{"formula": "Al2CO", "sg": "P-4m2", "xc": "r2SCAN+rVV10", "remark": "doubtful: it includes the strain energy of another functional's geometry", "enthalpy of formation [eV per atom]": -1.48}
{"formula": "CdCa2O3", "sg": "P-3m1", "xc": "DFT-PBEsol", "enthalpy of formation [eV per atom]": -2.41}
{"formula": "K2PdClBr3", "sg": "Amm2", "xc": "SevenNet-0 (machine-learned potential)", "enthalpy of formation [eV per atom]": -1.34}
{"formula": "V2HfC3", "sg": "P-3m1", "xc": "vdW-DF2", "remark": "doubtful: it includes the strain energy of another functional's geometry", "enthalpy of formation [eV per atom]": -0.57}
{"formula": "CuNiHf", "sg": "I4mm", "xc": "MACE-MPA-0 (machine-learned potential)", "enthalpy of formation [eV per atom]": -0.37}
{"formula": "CsCuI2", "sg": "P4/nmm", "xc": "MS0", "enthalpy of formation [eV per atom]": -0.91}
{"formula": "CuYTeS", "sg": "Cm", "xc": "MS-PBEl", "enthalpy of formation [eV per atom]": -1.12}
{"formula": "VTa3Hf2C6", "sg": "P3m1", "xc": "PET-OMAD-S (machine-learned potential)", "enthalpy of formation [eV per atom]": -0.79}
{"formula": "GaIn4P3As2", "sg": "R3m", "xc": "DFT-HSE06", "enthalpy of formation [eV per atom]": -0.34}
{"formula": "GaNb6Ti", "sg": "Amm2", "xc": "PET-OMat-S (machine-learned potential)", "enthalpy of formation [eV per atom]": -0.08}
{"formula": "Be2HgCd2Se5", "sg": "R3m", "xc": "SevenNet-0+D3(BJ) (machine-learned potential)", "enthalpy of formation [eV per atom]": -0.44}
{"formula": "Rh2Sc3Mg3", "sg": "P-62m", "xc": "DFT-r2SCAN", "enthalpy of formation [eV per atom]": -0.51}
{"formula": "CuPd4La", "sg": "Cmmm", "xc": "DFT-r2SCAN", "enthalpy of formation [eV per atom]": -0.61}
{"formula": "RhSr2", "sg": "Fm-3m", "xc": "DFT-PBEsol", "enthalpy of formation [eV per atom]": -0.06}
{"formula": "PbGaFe", "sg": "F-43m", "xc": "DFT-HSE06", "remark": "not the ground state", "enthalpy of formation [eV per atom]": 0.34}
{"formula": "Hg4SeTe3", "sg": "Pm", "xc": "PBEsol+D3", "enthalpy of formation [eV per atom]": -0.10}